We ran HSE06 on the B_Hf defect in m-hafnium(IV) oxide (charge +1, spin 1, about C1 symmetry, nucleus: Hf with 7 O at 2.02 to 2.34 Å, 4.03 Å from the atom with the most spin) (remark: a lower, rearranged state exists) and found that its Voronoi spin population of the atom is -0.015 electrons, its site-projected net spin of s character (PAW sphere) is -0.001 electrons and its atomic d spin population ρd (PAW sphere) is -0.014 electrons.
When the surface reaction cyclo[CH₂CH₂CHCHCH](ads) → CpH(ads) + H(ads) on Ru(0001) is calculated with optB88-vdW//rev-vdW-DF2 (remark: the same calculation in rev-vdW-DF2 missed its lab check), the intrinsic activation energy of the surface step, from the adsorbed reactant is 0.39 eV.